Computed values

When the (210) face of ZnAs₂ (P2₁/c) is calculated with r2SCAN, the surface energy is 0.51 J/m2.
We ran HSE06 on tetragonal TiCaO₃ perovskite and found that its calculated least direct gap is 3.86 eV, its density is 4.06 g/cm³ and its energy above competing phases is 16 meV/atom. In the lab, TiCaO3 (Pnma) shows a density of 4.02 g/cm³ (ceramic, fired body). In the lab, TiCaO3 (orthorhombic perovskite, Pnma) shows a smallest direct gap of 3.5 eV (Gamma-Gamma, approximate).
When orthorhombic VInO₄ is calculated with r2SCAN, the lattice thermal conductivity along a at 300 K by the Boltzmann equation in r2SCAN is 14.95 W/(m K), the lattice thermal conductivity along b at 300 K by the Boltzmann equation in r2SCAN is 9.26 W/(m K), the lattice thermal conductivity along c at 300 K by the Boltzmann equation in r2SCAN is 11.46 W/(m K), the free path beyond which half of the heat is carried at 300 K by the Boltzmann equation in r2SCAN is 79.4 nm, the mean lattice thermal conductivity with one isotope of each element at 300 K by the Boltzmann equation in r2SCAN is 11.91 W/(m K) and the share of the heat-carrying phonons' scattering that is by four-phonon collisions at 300 K by the Boltzmann equation in r2SCAN is 6.4 %.
When In₃Ho (Pm-3m) is calculated with phonons alone in r2SCAN, at 300 K, the mean free path of electrons at 300 K in r2SCAN, with any correction for spin-orbit coupling is 10.0 nm and the phonon-limited resistivity at 300 K in r2SCAN, with any correction for spin-orbit coupling is 12.75 μΩ cm.
We ran r2SCAN on GaNi₃Nb₂ (P6₃/mmc) and found that its volume is 13.3 Å³/atom.
We ran HSE06, with r2SCAN's spin-orbit correction on PtYBr (P-3m1) (wavelength: 530, thickness: 600, diameter: 10, bias: 0.5, gap: HSE06, bands: semilocal) and found that its calculated band gap in the photodiode is 1.10 eV.
We ran r2SCAN+U with independent particles and r2SCAN+U's gap, at long wavelengths on V₂SiO₄ (Fd-3m) and found that its long-wave birefringence by independent particles is 0.012 and its long-wave refractive index by independent particles is 2.12.
When Ca₂Sb₂O₇ (Fd-3m) is calculated with r2SCAN, the shear modulus is 105 GPa and the Young's modulus is 259 GPa.
We ran r2SCAN+rVV10 on Rb2GeS3 (C2/m) and found that its lattice thermal conductivity in its best direction at 300 K by the Boltzmann equation in r2SCAN is 0.87 W/(m K).
When AlNdBa₂O₅ (P2₁) is calculated with G0W0 from r2SCAN (remark: 4f levels left out), the calculated least direct gap by G0W0, before the exciton is 6.04 eV.
When In₃AgP₂Te₂ (P-4m2) is calculated with r2SCAN, the density is 5.39 g/cm³, the energy above competing phases is 26 meV/atom and the cohesive energy is 3.02 eV/atom.
We ran HSE06 on Hf₇Sr₂O₁₆ (R-3) and found that its calculated band gap is 6.14 eV.
When Ga₁₆Pd₃Y₄ (P4/mmm) is calculated with r2SCAN, from the optical spectrum, the plasma energy of the free electrons is 3.69 eV.
We ran r2SCAN on SmPdGa3 (I-4m2) and found that its volume is 18.6 Å³/atom.
When zircon-type ScPO₄ is calculated with r2SCAN, the lattice thermal conductivity in its best direction at 300 K by the Boltzmann equation in r2SCAN is 21.86 W/(m K).
We ran r2SCAN+rVV10 on Pb₂Ag₃Cl₇ (Cm) and found that its formation energy is -1.06 eV/atom.